Calculated properties

reaction InH3(C2H4)(g) + e⁻ → InH3⁻(g) + C2H4⁺(g) + e⁻
functional: PBE0-D3(BJ)//ωB97X-D3(BJ)
remark: not checked against measurements
thermodynamic threshold (T = 0 K): 9.98 eV

gas-phase dissociative ionization e⁻ + IrCp(CNMe) → IrCp⁺ + CNMe + 2 e⁻, CNMe: methyl isocyanide
functional: r2SCAN-D4//ωB97X-D3(BJ)
remark: not checked against measurements; a ground state's spin is unsure
thermodynamic threshold (T = 0 K): 9.83 eV

the gas-phase dissociative ionization e⁻ + ZnMe(OtBu) → Zn(OtBu)⁺ + CH3 + 2 e⁻
functional: r2SCAN-D4//ωB97X-D3(BJ)
remark: not checked against measurements
thermodynamic threshold (T = 0 K): 11.02 eV

reaction CrCl3(g) + e⁻ → CrCl2(g) + Cl⁻(g)
functional: PBE0-D3(BJ)//ωB97X-D3(BJ)
remark: not checked against measurements
thermodynamic threshold (T = 0 K): -0.57 eV